First-principles data

Crystal; Symmetry; System; Theory; Result
La4N2S3; C2/c; at 300 K; r²SCAN; "lattice thermal conductivity 1.8 W/m-K; lattice thermal conductivity κ_l in the absence of isotopic disorder 1.8 W/m-K; lattice thermal conductivity κ_L for 100 nm grains 1.3 W/m-K; thermal diffusivity of the lattice 1.2 mm²/s; volumetric heat capacity at constant volume 1.57 MJ/(m³ K); specific-heat-weighted anharmonic phonon linewidth in percent of frequency 2.7"
ScNbO4; Pnc2; at 600 K; r²SCAN; "lattice contribution to the thermal conductivity parallel to a 4.4 W/m-K; lattice contribution to the b-axis thermal conductivity 4.3 W/m-K; c-axis lattice thermal conductivity 3.3 W/m-K"
Sr₂BN₂I; P2₁/m; temperature: 300 K; r²SCAN; "lattice thermal conductivity 1.7 W/m-K; lattice thermal conductivity κ_l in the absence of isotopic disorder 1.7 W/m-K; lattice thermal conductivity κ_L for 100 nm grains 1.4 W/m-K; thermal diffusivity of the lattice 1.2 mm²/s; volumetric heat capacity at constant volume 1.36 MJ/(m³ K); specific-heat-weighted anharmonic phonon linewidth in percent of frequency 1.9"
ErCuS2; Pnma; at 300 K; r²SCAN; "lattice thermal conductivity 2.1 W/m-K; lattice thermal conductivity κ_l in the absence of isotopic disorder 2.2 W/m-K; lattice thermal conductivity κ_L for 100 nm grains 1.5 W/m-K; thermal diffusivity of the lattice 1.1 mm²/s; volumetric heat capacity at constant volume 1.91 MJ/(m³ K); specific-heat-weighted anharmonic phonon linewidth in percent of frequency 4.6"